Q: What does ωB97M-V/SMD//B3LYP-D4 give for the first TS of Si-N bond scission by H3PO4 in aqueous solution (Si(NH2)2(OH)-NHSiH3 cluster model of silicon nitride) (6 further explicit waters, etchant at 1 mol/L, associative path; at this point: Si-O forms)?
A: The Si-N Wiberg bond order (bond to the leaving group) is 0.82, the intrinsic atomic orbital charge on the central Si is 1.80 e, the intrinsic atomic orbital charge on the leaving N is -1.18 e and the Si-O Wiberg bond order (forming bond) is 0.18.